Simulation summary

- amorphous In-Ga mixed oxide with a molar In-to-Ga ratio of 1:5, O atom (bonded to 3 Ga; 2.98 Å from the defect) at an O vacancy holding one H (charge -1; as H on metal; the missing O was bonded to 3 Ga; nearest metals Ga at 1.9 Å, Ga at 2.1 Å, Ga at 2.2 Å, Ga at 3.2 Å and Ga at 3.3 Å): HSE06 on r²SCAN geometries (remark: such values missed their lab check; a learned potential made the glass; metals trap two of the electrons, and in HSE06 such forms are almost never as stable as charge +1) quadrupole coupling C_Q of ¹⁷O 4.48 MHz